Computed values

YUBi<sub>2</sub> in #123 was studied in HSE06 (remark: doubtful), where its ΔE<sub>mix</sub> vs. Fm-3m UBi and Fm-3m YBi equals 128.4 meV atom⁻¹.

A (100)-oriented surface of CuGaAl in #129 (16.3 Å thick film) was studied in GGA-PBEsol, where its DOS near E<sub>F</sub> (about ±0.2 eV) equals 0.344 states/eV per atom.

A neutral Zn-on-Cu antisite (13-fold site) in TaCu3Zn2 in P4/mmm (24-atom cell) was studied in r²SCAN, where its mean radial displacement of the defect's first coordination shell (positive outward) equals 0.020 Å and its max. displacement of host atoms equals 0.058 Å.

Within PBEsol+SOC, a (010)-oriented surface of MnFe<sub>2</sub>Ga in #71 (4.0 Å thick film) is found to have a theoretical electronic band gap of 0.0 eV.

A (110)-oriented surface of Cs<sub>2</sub>Rh<sub>2</sub>NiS<sub>4</sub> in #69 (5.1 Å thick film) was studied in GGA-PBEsol, where its work function Φ equals 3.0 eV.

Within r²SCAN, N at the P position (site 1 of 2) in Sc<sub>4</sub>P<sub>3</sub>Te in #194 (1/18 substitution) is found to have a DOS near E<sub>F</sub> (about ±0.4 eV) of 0.261 states/eV per atom.

Within rVV10, an atomically thin sheet of Hf<sub>2</sub>SSe<sub>3</sub> in #11 (1-layer) is found to have a ΔE<sub>f</sub> of -1.3 eV per atom.

A (10-10)-oriented surface of Sr<sub>2</sub>MgS<sub>3</sub> in #164 (7.0 Å thick film) was studied in LDA, where its IP equals 4.7 eV.

Sr<sub>4</sub>SbTe<sub>2</sub>Cl in #139 was studied in SevenNet-0 (machine-learned potential), where its shear modulus (VRH average) equals 14.81 GPa, its VRH-averaged elastic modulus E equals 39.02 GPa, its C<sub>11</sub> equals 75.04 GPa, its C<sub>12</sub> equals 21.08 GPa, its C<sub>13</sub> equals 20.22 GPa and its C<sub>33</sub> equals 52.15 GPa.

Zr<sub>4</sub>RuPd in #123 was studied in r²SCAN, where its cell parameter a equals 3.295 Å and its c-axis lattice parameter equals 10.78 Å.

Within GGA-PBEsol, Cs<sub>2</sub>PbSn<sub>2</sub>Te<sub>4</sub> in #12 (remark: without LO-TO splitting) is found to have an ω<sub>max</sub>(Γ) of 161 cm-1.

Within PET-OMat-S (machine-learned potential), Fe<sub>6</sub>CrMo<sub>2</sub>Mn<sub>3</sub> in #71 is found to have an atomic volume of 12 A^3/atom.

Within r²SCAN, a (010)-oriented surface of In<sub>4</sub>GaP<sub>4</sub>As in #44 (6.2 Å thick film) is found to have an IP of 5.2 eV.

Within HSE06, Nb substituting for Hf in HfZr3N2 in Cmmm (1 in 4) is found to have a DOS near E<sub>F</sub> (about ±0.4 eV) of 0.337 states/eV per atom.

A neutral Sb-on-Te antisite defect (site 2 of 3) in Sc<sub>5</sub>SbTe<sub>5</sub> in #2 (33-atom supercell, referenced to the pure elements) was studied in HSE06 (remark: doubtful: it includes the strain energy of another functional's geometry), where its defect formation energy equals 0.5 eV.

Within PET-MAD-S 1.6 (machine-learned potential), a (110)-oriented surface of Pt<sub>8</sub>Pd in #139 (11.7 Å thick film) is found to have a surface energy of 1.9 J m-2.